Calculated properties

trigonal Rh7Pt2 (space group P-31m), (10-10) surface, 8.1-Å-thick slab | mBEEF | workfunction: 4.8 eV
tetragonal ZrNb5Au2 (space group P-4m2) | MACE-MPA-0 (machine-learned potential) | shear modulus (VRH average): 61.67 GPa | Hill-averaged Young's modulus: 163.2 GPa | highest zone-center phonon frequency of the computed cell: 153.5 cm^-1 | excess enthalpy over a mechanical mixture of Pm-3n Nb3Au and Pm-3n Zr3Au: 19.55 meV/atom | polycrystalline Poisson's ratio ν (Hill average): 0.324 | longitudinal sound velocity v_l (polycrystalline): 4.675 km/s
K4MgCdSn2 (space group P-6m2), Sr substituting for K (next to 4 K, 3 Mg and 4 Sn), 1 in 16 | r2SCAN | a-axis lattice constant: 5.264 Å | lattice parameter c: 11.98 Å | average nearest-neighbor distance at the 11-coordinate dopant site: 3.681 Å | volume change per atom: -0.619 %
hexagonal Nb4SnC2P (space group P-6m2), In_Sn, on 1 of 4 sublattice sites | r2SCAN | DOS within ~0.4 eV of E_F: 0.413 states/eV per atom
Ru4Ir (space group P-6m2), Pd substituting for Ru (site 1 of 5), 4.17% Pd | vdW-DF-cx | DOS within ~0.4 eV of E_F: 0.865 states/eV per atom
rhombohedral Ca4RhAg3 (space group R-3m), Fe_Rh, on 1 of 4 sublattice sites | r2SCAN | a-axis lattice constant: 5.135 Å | lattice parameter c: 25.17 Å | average nearest-neighbor distance at the 8-coordinate dopant site: 3.201 Å | volume change per atom: 1.685 %
orthorhombic La2AgZn4Ge3 (space group C222), In_Ge (4-fold site), on 1 of 9 sublattice sites | r2SCAN | DOS within ~0.4 eV of E_F: 0.281 states/eV per atom
trigonal In3AlN3As (space group P3m1), S_As, on 1 of 4 sublattice sites | AM05 (remark: doubtful: it includes the strain energy of another functional's geometry) | substitution energy E_sub: -1.6 eV